Relaxed structures from a DFT study of B on Ga's site next to P on N's site in GaN (P63mc)

They can include metastable forms, forms that only their symmetry keeps from distorting, and reference structures, such as a clean host or a free molecule. Many lattices were held, and may come from another functional. Learned potentials proposed many of the starting structures, and made any amorphous part.

A supercell with the defect (1 B, 35 Ga, 35 N and 1 P atoms), relaxed in r2SCAN:
72
Lattice="-7.9599 2.7574 5.1846 7.9599 -2.7574 5.1846 4.7759 8.2721 5.1846" pbc="T T T"
N -0.024 1.842 1.976
Ga 1.582 0.946 2.611
Ga -1.635 0.964 2.65
N 6.368 -1.831 4.494
N 4.765 0.911 4.492
N 0.03 3.703 4.549
N 1.574 0.947 4.554
N 3.202 3.665 4.562
N -1.721 1.091 4.659
N -3.094 3.464 4.659
Ga 4.781 -0.917 5.112
Ga 3.195 1.824 5.198
Ga 6.339 1.812 5.193
Ga -0.007 1.879 5.204
Ga -1.571 4.578 5.204
Ga 1.618 4.594 5.202
Ga 4.785 4.606 5.191
Ga 3.155 7.381 5.196
B -2.972 1.949 5.269
N -3.107 1.876 6.912
N 4.804 -0.906 7.035
N 0.03 1.855 7.146
N -4.771 4.583 7.141
N -1.566 4.608 7.148
N 4.775 4.606 7.144
N 0.002 7.326 7.066
N 3.22 1.806 7.169
N 6.351 1.822 7.159
N 7.966 4.543 7.193
N 1.616 4.586 7.153
N 3.169 7.393 7.167
N 6.333 7.377 7.194
Ga -1.578 0.939 7.723
Ga -3.161 3.67 7.723
Ga 7.994 6.449 7.664
Ga 1.601 0.91 7.78
Ga 4.795 0.853 7.836
Ga 7.967 0.93 7.785
Ga 0.017 3.685 7.796
Ga 3.203 3.654 7.789
Ga 6.347 3.663 7.795
Ga 9.579 3.655 7.795
Ga -4.759 6.418 7.792
Ga -1.579 6.443 7.777
Ga 1.587 6.433 7.776
Ga 4.747 6.441 7.799
N 1.558 0.97 9.736
N 3.229 3.597 9.741
N -0.005 3.691 9.749
N 6.336 3.66 9.736
N 9.562 3.668 9.738
N -1.605 6.402 9.737
N 1.633 6.354 9.73
N 7.961 6.437 9.65
N 4.726 6.462 9.741
N -3.225 9.206 9.734
P 0.212 9.297 9.79
Ga 7.95 4.58 10.303
Ga 6.35 7.363 10.305
Ga 3.228 1.744 10.382
Ga -0.031 1.863 10.38
Ga 1.637 4.528 10.377
Ga 4.762 4.604 10.385
Ga 0.024 7.171 10.439
Ga 3.132 7.418 10.38
Ga -1.723 10.199 10.438
N 1.613 4.577 12.329
N 4.78 4.601 12.338
N 3.18 7.36 12.321
N 6.348 7.363 12.253
Ga 7.971 6.436 12.755
Ga 4.78 6.448 12.954

A supercell with the defect (1 B, 35 Ga, 35 N and 1 P atoms), relaxed in HSE06:
72
Lattice="-7.9599 2.7574 5.1846 7.9599 -2.7574 5.1846 4.7759 8.2721 5.1846" pbc="T T T"
N -0.025 1.843 1.976
Ga 1.581 0.945 2.611
Ga -1.637 0.964 2.648
N 6.367 -1.83 4.495
N 4.766 0.911 4.492
N 1.573 0.947 4.555
N 0.031 3.704 4.55
N 3.202 3.665 4.563
N -1.72 1.092 4.66
N -3.093 3.464 4.661
Ga 4.782 -0.916 5.111
Ga 3.195 1.824 5.196
Ga 6.34 1.812 5.192
Ga -0.007 1.88 5.204
Ga -1.569 4.577 5.204
Ga 1.618 4.594 5.201
Ga 4.785 4.605 5.192
Ga 3.155 7.381 5.194
B -2.967 1.952 5.271
N -3.106 1.877 6.912
N 4.803 -0.906 7.034
N 0.03 1.854 7.147
N -4.772 4.583 7.142
N -1.566 4.608 7.149
N 4.775 4.605 7.146
N 0.001 7.326 7.067
N 3.219 1.806 7.169
N 6.351 1.822 7.16
N 7.965 4.543 7.193
N 1.616 4.587 7.154
N 3.168 7.393 7.167
N 6.331 7.377 7.194
Ga -1.578 0.939 7.722
Ga -3.161 3.671 7.721
Ga 7.991 6.448 7.662
Ga 1.601 0.91 7.779
Ga 4.794 0.852 7.833
Ga 7.967 0.929 7.785
Ga 0.017 3.685 7.796
Ga 3.203 3.653 7.788
Ga 6.347 3.662 7.794
Ga 9.577 3.655 7.795
Ga -4.759 6.418 7.791
Ga -1.579 6.443 7.776
Ga 1.587 6.433 7.776
Ga 4.746 6.441 7.799
N 1.558 0.969 9.737
N 3.228 3.598 9.742
N -0.004 3.691 9.749
N 6.337 3.659 9.736
N 9.562 3.669 9.738
N -1.604 6.402 9.738
N 1.632 6.355 9.732
N 7.961 6.438 9.651
N 4.726 6.461 9.742
N -3.224 9.206 9.735
P 0.218 9.301 9.791
Ga 7.95 4.58 10.302
Ga 6.349 7.364 10.305
Ga 3.226 1.743 10.382
Ga -0.03 1.863 10.378
Ga 1.637 4.529 10.376
Ga 4.763 4.602 10.384
Ga 0.024 7.169 10.44
Ga 3.13 7.416 10.381
Ga -1.725 10.2 10.439
N 1.612 4.577 12.33
N 4.78 4.6 12.338
N 3.18 7.36 12.323
N 6.347 7.363 12.254
Ga 7.971 6.437 12.75
Ga 4.779 6.447 12.954

A supercell with the defect (1 B, 35 Ga, 35 N and 1 P atoms), relaxed in PBEsol:
72
Lattice="-7.9599 2.7574 5.1846 7.9599 -2.7574 5.1846 4.7759 8.2721 5.1846" pbc="T T T"
N -0.025 1.842 1.976
Ga 1.582 0.946 2.611
Ga -1.637 0.964 2.651
N 6.368 -1.831 4.494
N 4.765 0.911 4.492
N 0.031 3.704 4.549
N 1.574 0.947 4.554
N 3.202 3.665 4.562
N -1.723 1.094 4.661
N -3.093 3.46 4.661
Ga 4.781 -0.917 5.111
Ga 3.194 1.823 5.198
Ga 6.339 1.811 5.194
Ga -0.006 1.879 5.204
Ga -1.571 4.578 5.204
Ga 1.618 4.594 5.202
Ga 4.785 4.606 5.192
Ga 3.155 7.381 5.196
B -2.966 1.952 5.272
N -3.105 1.877 6.908
N 4.804 -0.906 7.034
N 0.03 1.854 7.146
N -4.772 4.583 7.14
N -1.566 4.608 7.148
N 4.775 4.606 7.145
N 0.001 7.326 7.066
N 3.22 1.806 7.169
N 6.35 1.822 7.159
N 7.965 4.543 7.193
N 1.616 4.587 7.153
N 3.169 7.394 7.167
N 6.332 7.377 7.193
Ga -1.578 0.939 7.724
Ga -3.161 3.671 7.724
Ga 7.993 6.449 7.66
Ga 1.602 0.91 7.78
Ga 4.794 0.852 7.837
Ga 7.967 0.93 7.785
Ga 0.017 3.685 7.797
Ga 3.203 3.654 7.789
Ga 6.347 3.663 7.795
Ga 9.578 3.656 7.795
Ga -4.759 6.418 7.792
Ga -1.579 6.443 7.777
Ga 1.588 6.434 7.776
Ga 4.747 6.441 7.8
N 7.961 6.437 9.648
N 1.558 0.97 9.735
N 3.229 3.596 9.74
N -0.005 3.692 9.749
N 6.336 3.66 9.736
N 9.562 3.669 9.738
N -1.605 6.402 9.737
N 1.633 6.354 9.73
N 4.726 6.462 9.742
N -3.226 9.206 9.734
P 0.217 9.3 9.792
Ga 7.949 4.58 10.302
Ga 6.35 7.363 10.305
Ga 3.228 1.742 10.381
Ga -0.031 1.863 10.38
Ga 1.638 4.528 10.377
Ga 4.762 4.604 10.385
Ga 0.023 7.168 10.439
Ga 3.131 7.418 10.38
Ga -1.725 10.199 10.438
N 1.613 4.577 12.329
N 4.78 4.601 12.338
N 3.18 7.36 12.322
N 6.347 7.363 12.253
Ga 7.971 6.436 12.755
Ga 4.78 6.448 12.954

A supercell with the defect (1 B, 35 Ga, 35 N and 1 P atoms), relaxed in RPBE:
72
Lattice="-7.9599 2.7574 5.1846 7.9599 -2.7574 5.1846 4.7759 8.2721 5.1846" pbc="T T T"
N -0.027 1.841 1.978
Ga 1.582 0.946 2.61
Ga -1.639 0.964 2.656
N 6.368 -1.83 4.492
N 4.764 0.911 4.49
N 0.031 3.706 4.548
N 1.573 0.948 4.555
N 3.203 3.664 4.564
N -1.728 1.097 4.663
N -3.093 3.453 4.663
Ga 4.779 -0.918 5.11
Ga 3.194 1.822 5.2
Ga 6.337 1.812 5.195
Ga -0.008 1.88 5.203
Ga -1.571 4.578 5.204
Ga 1.619 4.594 5.203
Ga 4.785 4.607 5.192
Ga 3.156 7.383 5.198
B -2.969 1.949 5.271
N -3.106 1.877 6.901
N 4.804 -0.907 7.033
N 0.032 1.855 7.147
N -4.772 4.583 7.14
N -1.566 4.609 7.149
N 4.775 4.607 7.144
N 0.001 7.326 7.065
N 3.222 1.804 7.17
N 6.348 1.822 7.161
N 7.966 4.543 7.194
N 1.617 4.587 7.155
N 3.17 7.396 7.168
N 6.333 7.376 7.193
Ga -1.579 0.94 7.722
Ga -3.161 3.669 7.722
Ga 7.997 6.45 7.653
Ga 4.793 0.85 7.842
Ga 1.602 0.908 7.78
Ga 7.967 0.931 7.784
Ga 0.017 3.685 7.798
Ga 3.203 3.653 7.789
Ga 6.346 3.664 7.794
Ga 9.58 3.655 7.795
Ga -4.758 6.417 7.793
Ga -1.579 6.445 7.777
Ga 1.587 6.435 7.776
Ga 4.747 6.441 7.8
N 7.96 6.437 9.643
N 1.559 0.97 9.735
N 3.231 3.592 9.741
N 6.333 3.66 9.736
N 9.563 3.669 9.739
N -1.605 6.404 9.737
N 1.635 6.353 9.729
N 4.723 6.464 9.743
N -3.225 9.205 9.733
N -0.005 3.693 9.751
P 0.222 9.301 9.793
Ga 7.949 4.582 10.3
Ga 6.351 7.362 10.302
Ga 3.231 1.737 10.38
Ga -0.032 1.863 10.381
Ga 1.64 4.525 10.376
Ga 4.76 4.606 10.386
Ga 0.024 7.171 10.437
Ga 3.129 7.423 10.379
Ga -1.721 10.196 10.436
N 1.613 4.577 12.329
N 4.78 4.601 12.339
N 3.18 7.361 12.321
N 6.348 7.362 12.253
Ga 7.97 6.436 12.759
Ga 4.78 6.449 12.954
